At the HSE06 hybrid DFT level, monoclinic Co₂Ge₃(0 1 0) (C2/c, #15) (7.4 Å film) (remark: doubtful: it includes the strain energy of another functional's geometry) shows a surface energy σ of 1.2 J m⁻².